DFT results

r2SCAN predicts that an O atom (bonded to 2 In and 1 Ga; 2.83 Å from the defect) at an O vacancy holding one H (charge +1; as H on metal; the missing O was bonded to 2 Ga and 1 Zn; nearest metals Ga at 1.7 Å, Ga at 1.9 Å, Zn at 2.3 Å, Ga at 3.6 Å and In at 3.8 Å) in low-density amorphous InGaZnO₄ (4.75 g/cm³) (remark: not checked against measurements; a learned potential made the glass; without the cell's charged background, about 0.2 eV higher per unit of positive charge; with the core hole its sign may differ) has an initial-state chemical shift of the O 1s binding energy from its mean in the defect-free film of 0.23 eV and a ΔEB(O 1s, initial state) with respect to the same site in the defect-free cell of 0.37 eV.